Simulation summary

compound  case  theory  remark  infrared band strength per cell for out-of-plane polarisation [km/mol]
hydroxylated (101) face of α-cristobalite SiO2 with 4.9 OH nm⁻² present as single silanols  band of the Si-O stretch of O bonded to La and Si (one mode per cell) at the reacting site after the step La-O-H* + HfCl4 → La-O-HfCl3* + HCl (earlier: LaCp3 binds at O-H and loses Cp as CpH, then H2O replaces the grafted group's Cp with OH, releasing CpH (twice)), cell area 1.6 nm²  rev-vdW-DF2  not checked against measurements; the product may have lower forms  19